DFT results

## α-cristobalite SiO$_{2}$(101) surface with 4.9 single silanol groups per nm², band of the antisymmetric C-H stretch of CH3 bonded to N (the higher in wavenumber of 2 such; 6 modes per cell) at the reacting site after the step Zr-O-H* + Hf(NMe2)4 → Zr-O-Hf(NMe2)3* + HNMe2 (earlier: ZrCl4 binds at O-H and loses Cl as HCl, then H2O replaces the grafted group's Cl with OH, releasing HCl (three times)), slab model with a cell area of 1.6 nm²
r2SCAN+rVV10 results
remark: such values missed their lab check in r2SCAN+rVV10; the product may have lower forms
intensity-weighted harmonic frequency ΣI_iω_i/ΣI_i: 3060 1/cm
anharmonic frequency (Morse estimate): 2926 1/cm
harmonic frequency with H replaced by D: 2264 1/cm